r2SCAN gives an H atom (of a hydroxyl; nearest O at 0.988 and 1.87 Å; its O has Zn at 1.99 Å (which has 4 O), Zn at 2.07 Å (4 O), Zn at 2.08 Å (5 O)) at interstitial H (charge -1; as a hydroxyl; nearest metals Zn at 2.3 Å, Zn at 2.6 Å, Zn at 2.6 Å, In at 2.7 Å and Zn at 2.9 Å) in amorphous InGaZnO4 (cooled at 3 K/ps) (remark: such values missed their lab check, which had only other elements; a learned potential made the glass; metals trap two of the electrons, and in HSE06 such forms are almost never as stable as charge +1; includes a lasting rearrangement of the glass) a ²H quadrupolar coupling constant (C_Q) of 0.228 MHz and a ηQ of 0.07.